DFT results

* Cd2HgZnTe4 (space group P3m1), P3m1 order with 30% unlike pairs: r²SCAN volume 34 Å³ per atom